Calculated properties

r²SCAN predicts that orthorhombic MnFeCo<sub>2</sub>Ge<sub>2</sub> (space group Pmc2<sub>1</sub>, orthorhombic) (1/1 superlattice) has a mean distance from Fe to its 13 nearest neighbours of 2.717 Å.